DFT results

We ran harmonic transition-state theory on r2SCAN+rVV10//rev-vdW-DF2 on decomposition of adsorbed HCOOH to adsorbed HCO and adsorbed OH on Mo(110) with 7.1 preadsorbed F atoms per nm² (A = 1.12 nm²) (remark: the same calculation in rev-vdW-DF2 missed its lab check on clean surfaces' barriers; the barrier may be too high, as the path starts above the reactants' lowest state; the layer rearranges into a higher form than its reference, and a lower one may exist; any barrier to entering the layer is left out) and found that its log10 of the reactive sticking coefficient at 300 °C, neglecting site blocking by the layer is 0.0.
When the formation of 2 O* from surface-bound O2 on the (0001) facet of Ru with C2H5 already adsorbed at an areal density of 2.9 nm⁻² (A = 1.02 nm²) is calculated with harmonic transition-state theory on optB88-vdW//rev-vdW-DF2 (remark: the same calculation in rev-vdW-DF2 missed its lab check on clean surfaces' barriers; the layer rearranges into a higher form than its reference, and a lower one may exist; the search may have missed a lower arrangement of the layer; any barrier to entering the layer is left out; no saddle, as the path falls straight to the products), the log10 of the reactive sticking coefficient at 300 °C, neglecting site blocking by the layer is 0.0.